Computed values

Task: estimate the Hartree-Fock result for Sn$_2$SiSe$_3$S (Cm) (Cm ordering, 39% unlike pairs) (remark: doubtful: it includes the strain energy of another functional's geometry).
Answer: energy relative to the Cm order with 56% unlike pairs 8.554 meV/atom